{"compound": "LaPt3", "space_group": "P63/mmc", "method": "DFT (r2SCAN)", "heat of formation [eV atom⁻¹]": -0.84}
{"compound": "Cu4AsTe3", "space_group": "Fmm2", "method": "DFT (r2SCAN)", "heat of formation [eV atom⁻¹]": 0.00}
{"compound": "TiNb2Ni4Pt3", "space_group": "Cm", "method": "DFT (PBE)", "heat of formation [eV atom⁻¹]": -0.53}
{"compound": "(C2H8N)2(Br2)Br2", "space_group": "C2/m", "method": "r²SCAN+rVV10", "heat of formation [eV atom⁻¹]": -0.31}
{"compound": "LiMnCrF6", "space_group": "P321", "method": "r²SCAN+U", "heat of formation [eV atom⁻¹]": -3.08}
{"compound": "YbPt2Si", "space_group": "Cmcm", "system": "no spin", "method": "DFT (r2SCAN)", "heat of formation [eV atom⁻¹]": -1.10}
{"compound": "Fe2Co4AlAs", "space_group": "P4/mmm", "method": "DFT (r2SCAN)", "heat of formation [eV atom⁻¹]": -0.27}
{"compound": "Ta3W3Ge2", "space_group": "R32", "method": "DFT (r2SCAN)", "heat of formation [eV atom⁻¹]": -0.11}
{"compound": "LiFeF4", "space_group": "P-421m", "method": "r²SCAN+U", "heat of formation [eV atom⁻¹]": -2.82}
{"compound": "TlCN", "space_group": "R3m", "method": "DFT (r2SCAN)", "heat of formation [eV atom⁻¹]": 0.37}
{"compound": "Rb2FeCl5", "space_group": "P4/mmm", "method": "r²SCAN+U", "heat of formation [eV atom⁻¹]": -1.69}
{"compound": "PdPtI4", "space_group": "P42/m", "method": "optB86b-vdW", "heat of formation [eV atom⁻¹]": -0.09}
{"compound": "CaMg4GeAs2", "space_group": "P-3m1", "method": "DFT (r2SCAN)", "heat of formation [eV atom⁻¹]": -0.71}
{"compound": "TlSbS2", "space_group": "C2/c", "method": "HSE06+D3", "heat of formation [eV atom⁻¹]": -0.35}
{"compound": "Ta4WC3", "space_group": "P63/mmc", "method": "DFT (r2SCAN)", "heat of formation [eV atom⁻¹]": -0.47}
{"compound": "Li3CoS4", "space_group": "P-43m", "method": "r²SCAN+rVV10", "heat of formation [eV atom⁻¹]": -0.71}